With the study of a defect in HSE06 (on r2SCAN+rVV10's structures), we obtain for H_i in YGaS3 (space group Ama2) an EA − E_VBM of the defect (HSE06) of 2.15 eV, a deepest defect level from the nearest band edge (HSE06) of 0.70 eV and an interstitial H donor level below the CBM (HSE06) of 0.70 eV.
Calculations on Sb on Te's site in BeTe (space group F-43m) with the study of a defect in HSE06 (with r2SCAN+rVV10's lattice and size correction) yield an EA − E_VBM of the defect (HSE06) of 0.50 eV and a deepest defect level from the nearest band edge (HSE06) of 0.50 eV.